Calculated properties

Within DFT-HSE06, an O vacancy with added NH near the a-HfO2/a-In2O3 interface (1.3 Å into the amorphous In2O3 from interface 1) (remark: one site in one model; the glass itself may hold the carrier; the passivant doesn't stay bonded at the defect; the defect moves or rebonds away from this site; includes a wider rearrangement of the stack; an unsure charge correction; its depth differs with its charge; this method missed its lab check) is found to have a +6/+5 CTL referenced to the VBM of amorphous In2O3 of 1.73 eV.